First-principles data

Compound; Symmetry; Theory; Result
BiBrMgS2; C2/m, No. 12; DFT-r2SCAN; band centre from the valence band top (filled shells, Br 4p) -1.88 eV
Bi2Po2S; R-3m, No. 166; r²SCAN+rVV10; band centre from the valence band top (filled shells, S 3p) -2.78 eV
Au2CeCs2Se4; C2/m, No. 12; r²SCAN+rVV10; "band centre from the valence band top (filled shells, Au 5d) -3.75 eV; electrons per atom (filled shells, Se 4p) 4.7; band centre from the valence band top (filled shells, Se 4p) -2.63 eV"
AgBr6Rb3Tl2; C2/m, No. 12; r²SCAN+rVV10; "band centre from the valence band top (filled shells, Ag 4d) -1.51 eV; electrons per atom (filled shells, Br 4p) 5.6; band centre from the valence band top (filled shells, Br 4p) -1.45 eV"
CaLa2Te4; P2/m, No. 10; r²SCAN+rVV10; band centre from the valence band top (filled shells, Te 5p) -1.61 eV
PmHTe; P-6m2; DFT-r2SCAN; band centre from the valence band top (filled shells, Te 5p) -2.01 eV
Br8CsH2Sb; P-1, No. 2; r²SCAN+rVV10; "band centre from the valence band top (filled shells, H 1s) -5.04 eV; electrons per atom (filled shells, Br 4p) 5.3; band centre from the valence band top (filled shells, Br 4p) -1.53 eV"
InLaMnTe3; Cmcm, No. 63; r²SCAN+rVV10; "band centre from the valence band top (filled shells, In 5s) -3.27 eV; electrons per atom (filled shells, In 5p) 1.1; electrons per atom (filled shells, Te 5s) 1.7; band centre from the valence band top (filled shells, Te 5s) -10.65 eV; electrons per atom (filled shells, Te 5p) 4.6; band centre from the valence band top (filled shells, Te 5p) -2.17 eV"
Br6CsLi2U; C2/c, No. 15; r²SCAN+U; band centre from the valence band top (filled shells, Br 4p) -3.25 eV
As2InLiRb2; Ibam, No. 72; r²SCAN+rVV10; "band centre from the valence band top (filled shells, As 4s) -9.67 eV; electrons per atom (filled shells, As 4p) 4.3; band centre from the valence band top (filled shells, As 4p) -1.50 eV"
Hg3UTe2Cl6; P21/c; r²SCAN+rVV10; "band centre from the valence band top (filled shells, Te 5s) -11.51 eV; electrons per atom (filled shells, Te 5p) 4.4; band centre from the valence band top (filled shells, Te 5p) -2.74 eV; electrons per atom (filled shells, Cl 3p) 5.4; band centre from the valence band top (filled shells, Cl 3p) -3.17 eV"
AsBr6CdTl; P312, No. 149; r²SCAN+rVV10; "band centre from the valence band top (filled shells, As 4s) -9.69 eV; electrons per atom (filled shells, As 4p) 2.4; electrons per atom (filled shells, Br 4p) 5.4; band centre from the valence band top (filled shells, Br 4p) -2.01 eV"
Bi2Cs2Se5Zn; Pnma, No. 62; r²SCAN+rVV10; "band centre from the valence band top (filled shells, Zn 3d) -6.19 eV; electrons per atom (filled shells, Se 4p) 4.9; band centre from the valence band top (filled shells, Se 4p) -1.72 eV"
AgS2Sb; Fdd2, No. 43; DFT-r2SCAN; band centre from the valence band top (filled shells, S 3p) -3.61 eV
K2PuSe3; C2/m, No. 12; r²SCAN+rVV10; band centre from the valence band top (filled shells, Se 4p) -1.40 eV
CuSSeY; P3m1, No. 156; DFT-r2SCAN; band centre from the valence band top (filled shells, S 3p) -3.23 eV
CsCeCdS3; Cmcm; r²SCAN+rVV10; "band centre from the valence band top (filled shells, Cd 4d) -9.45 eV; electrons per atom (filled shells, S 3p) 4.9; band centre from the valence band top (filled shells, S 3p) -3.11 eV"
Cu2MnSiTe4; I-42m, No. 121; r²SCAN+rVV10; "band centre from the valence band top (filled shells, Te 5s) -11.75 eV; electrons per atom (filled shells, Te 5p) 4.6; band centre from the valence band top (filled shells, Te 5p) -3.30 eV"
Br4CsSb; P2_1/c, No. 14; r²SCAN+rVV10; band centre from the valence band top (filled shells, Br 4p) -1.97 eV
BaCe2P4Zn; Cmcm, No. 63; r²SCAN+rVV10; "band centre from the valence band top (filled shells, Zn 3d) -6.74 eV; electrons per atom (filled shells, P 3p) 4.0; band centre from the valence band top (filled shells, P 3p) -1.47 eV"
K2TlAs; P21/m; r²SCAN+rVV10; "band centre from the valence band top (filled shells, As 4s) -9.47 eV; electrons per atom (filled shells, As 4p) 4.1; band centre from the valence band top (filled shells, As 4p) -1.17 eV"
Cl4InMnNa; P2_1/m, No. 11; r²SCAN+U+rVV10; band centre from the valence band top (filled shells, Cl 3p) -2.54 eV
AuBaSeTe2Y; Cmcm, No. 63; r²SCAN+rVV10; "band centre from the valence band top (filled shells, Te 5s) -11.02 eV; electrons per atom (filled shells, Te 5p) 4.9; band centre from the valence band top (filled shells, Te 5p) -2.47 eV; electrons per atom (filled shells, Se 4p) 4.9; band centre from the valence band top (filled shells, Se 4p) -3.23 eV"
AgCl5SrTl2; Cmc2_1, No. 36; r²SCAN+rVV10; band centre from the valence band top (filled shells, Cl 3p) -2.22 eV
K2InVI6; R3; r²SCAN+U+rVV10; "band centre from the valence band top (filled shells, V 3d) -1.37 eV; electrons per atom (filled shells, I 5p) 5.5; band centre from the valence band top (filled shells, I 5p) -2.48 eV"
ThPo2I2; C2/m; r²SCAN+rVV10; band centre from the valence band top (filled shells, I 5p) -2.72 eV
KLi2AcCl6; R3; r²SCAN+rVV10; band centre from the valence band top (filled shells, Cl 3p) -1.25 eV
As2Cs3Sc; Ibam, No. 72; r²SCAN+rVV10; band centre from the valence band top (filled shells, As 4p) -1.10 eV
CeNiRbSe3; Cmcm, No. 63; r²SCAN+rVV10; "band centre from the valence band top (filled shells, Ni 3d) -1.82 eV; electrons per atom (filled shells, Se 4p) 4.7; band centre from the valence band top (filled shells, Se 4p) -2.55 eV"
TlAgSr2I6; R3; r²SCAN+rVV10; band centre from the valence band top (filled shells, I 5p) -1.82 eV
Ba2Cu2PaS5; C2/m, No. 12; DFT-r2SCAN; "band centre from the valence band top (filled shells, Pa 5f) -2.08 eV; electrons per atom (filled shells, S 3p) 4.9; band centre from the valence band top (filled shells, S 3p) -4.31 eV"
Cs3I9Sb2; P-3m1, No. 164; r²SCAN+rVV10; band centre from the valence band top (filled shells, I 5p) -1.76 eV